Calculated properties

Task: estimate the MACE-MPA-0 (machine-learned potential) result for GeSb$_2$Se$_2$Te$_2$ in R$\bar{3}$m.
Answer: mean atomic volume 27.7 Å³/atom

Q: What does LDA give for AlBrI2 in Cm?
A: The calculated max. energy gap near E$_F$ is 2.196 eV and the calculated ε(lowest unoccupied) − ε(highest occupied) is 2.196 eV.

Task: estimate the PBEsol result for a neutral Mg vacancy in Mg2WPd9 in P4/mmm (48-atom cell).
Answer: DOS near E$_F$ (about ±0.4 eV) 0.753 states/eV per atom

Q: What does HSE06 give for the (11-20) surface of IrCo3Ni2 in P3m1 (7.7 Å film) (remark: doubtful: it includes the strain energy of another functional's geometry)?
A: The E$_{surf}$ is 1.86 J/m2.

Q: What does vdW-DF3-opt1 give for the (100) facet of Ba$_3$Sn$_2$ in P4$_3$2$_1$2 (6.5 Å thick film)?
A: The WF is 2.54 eV.

Task: estimate the r2SCAN+D3(BJ) result for a Cl$_\text{Te}$ center (3-fold site) in a sheet of As$_2$Te$_3$ (x_Cl = 8.33%) (remark: doubtful).
Answer: WF 4.36 eV

Task: estimate the r²SCAN result for a Sn$_\text{Al}$ center (4-fold site) in Ba$_5$InAl$_5$ in P$\bar{6}$m2 (1/15 substitution).
Answer: DOS near E$_F$ (about ±0.4 eV) 0.597 states/eV per atom

Q: What does optB88-vdW give for RuCoNiCu$_2$Al$_5$ in Amm2?
A: The total magnetic moment per atom is 0.01 μB per atom.

Q: What does LDA give for a Se$_\text{Br}$ center in Cs$_2$SCl$_4$Br$_2$ in I4/mmm (1/8 substitution)?
A: The calculated max. energy gap near E$_F$ is 1.047 eV.

Task: estimate the HISS result for the (100) surface of HfCo4As2 in P42/mnm (3.5 Å film) (remark: doubtful).
Answer: WF 4.75 eV

Task: estimate the vdW-DF3-opt2 result for Au substituting for Ag (site 4 of 5) in Ag5Al7 in Pm (1 in 10).
Answer: DOS near E$_F$ (about ±0.4 eV) 0.322 states/eV per atom

Q: What does MACE-MPA-0 (machine-learned potential) give for Ba$_4$ZrRu$_3$O$_{12}$ in R$\bar{3}$m?
A: The mean atomic volume is 14.7 Å³/atom.

Task: estimate the optPBE-vdW result for the (11$\bar{2}$0) facet of ZrPtGe in P6$_3$mc (4.3 Å thick film).
Answer: calculated band gap 0.00 eV

Task: estimate the HISS result for Ti$_8$AlSb$_2$ in C2/m.
Answer: DOS near E$_F$ (about ±0.4 eV) 0.660 states/eV per atom

Q: What does PBEsol give for Pt$_4$Sn in I4/m?
A: The formation energy per atom is -0.23 eV atom⁻¹.

Q: What does r²SCAN give for Al$_3$GaSb$_2$As$_2$ in Cmm2?
A: The formation energy per atom is -0.38 eV atom⁻¹.

Q: What does PBEsol give for the (11$\bar{2}$0) facet of PdPtGe in P3m1 (4.1 Å thick film) (remark: doubtful)?
A: The DOS near E$_F$ (about ±0.2 eV) is 0.595 states/eV per atom.

Q: What does r²SCAN give for a V$_\text{Ta}$ (q = 0) center (next to 4 Al, 4 Ru and 4 Ta) in Ta$_3$Ru$_2$Al in P4/mmm (24-atom simulation cell)?
A: The DOS near E$_F$ (about ±0.4 eV) is 0.640 states/eV per atom.

Task: estimate the PET-OMAD-S (machine-learned potential) result for Hf$_4$C$_2$AsSe in P$\bar{6}$m2.
Answer: shear modulus (VRH average) 111.2 GPa, polycrystalline Young's modulus (Hill) 272.9 GPa, elastic stiffness constant C$_{11}$ 278.2 GPa, elastic stiffness constant C$_{12}$ 95.07 GPa, elastic stiffness constant C$_{13}$ 110.7 GPa and elastic stiffness constant C$_{33}$ 317.8 GPa

Q: What does LDA give for PbCl$_2$F in I4/mmm (remark: doubtful)?
A: The directionally averaged hole effective mass (harmonic mean) is 1.856 mₑ.

Task: estimate the r²SCAN result for a neutral Ca vacancy in SrCaZn2As3 in P-1 (28-atom cell).
Answer: mean outward NN displacement Δr around the defect 0.013 Å and maximum host-atom displacement 0.190 Å

Task: estimate the PET-MAD-S 1.6 (machine-learned potential) result for the (110) facet of SrLaAu$_3$ in Cmcm (7.9 Å thick film).
Answer: E$_{surf}$ 0.91 J/m2

Task: estimate the BLYP result for a Hf$_\text{Pu}$ center in PuH$_3$ in P6$_3$/mmc (1/6 substitution) (remark: not the ground state).
Answer: DOS near E$_F$ (about ±0.4 eV) 0.902 states/eV per atom, degree of spin polarisation around E$_F$ 91.61 %, net spin magnetisation per cell 25.35 μB and largest local spin magnetic moment μ$_{spin}$ 5.013 μB

Q: What does r²SCAN give for F substituting for O (site 1 of 4) in KLa2TaO6 in C2/m (1 in 24)?
A: The calculated max. energy gap near E$_F$ is 3.522 eV and the calculated ε(lowest unoccupied) − ε(highest occupied) is 0.585 eV.

Q: What does SOGGA give for a Sn$_\text{P}$ center in Cd$_2$GeSiP$_4$ in I$\bar{4}$ (1/20 substitution) (remark: doubtful: the moment doesn't fit the electron count, so bands are partly filled on this k-mesh)?
A: The net spin magnetisation per cell is 0.749 μB and the largest local spin magnetic moment μ$_{spin}$ is 0.162 μB.

Task: estimate the HSE06 result for the (100) facet of Ag$_8$Ge in I4/mmm (4.3 Å thick film).
Answer: calculated band gap 0.00 eV

Task: estimate the TASK result for the (11$\bar{2}$0) facet of CsAcSSe in R3m (4.5 Å thick film).
Answer: electron affinity (EA) 0.41 eV

Task: estimate the r²SCAN result for a (10$\bar{1}$0) surface slab of Rb$_2$NaRhBr$_6$ (roughly 13 angstroms thick, using the ordered phase's crystallographic axes, outermost rubidium atoms replaced by thallium).
Answer: calculated minimum direct energy gap 1.851 eV

Task: estimate the r²SCAN result for a Cu$_\text{Fe}$ center (next to 3 Fe and 5 Si) in Fe$_{11}$Si$_5$ in Pm$\bar{3}$m (1/22 substitution).
Answer: cell length a 5.545 Å, average of the 8 shortest interatomic distances from the doping site 2.462 Å and relative variation of the volume per atom 0.514 %

Task: estimate the r²SCAN result for the (100) facet of Y$_2$Sc$_2$AlN$_5$ in C2/m (14.1 Å thick film).
Answer: E$_{vac}$ − E$_{VBM}$ 2.77 eV

Task: estimate the HSE06 result for CsLiAg$_2$Br$_4$ in I222.
Answer: calculated band gap 3.42 eV

Task: estimate the r²SCAN result for a V$_\text{Ge}$ (q = 0) center in TiNi$_6$Ge in P4/mmm (32-atom host supercell, chemical potentials taken from the elemental phases).
Answer: formation energy 2.75 eV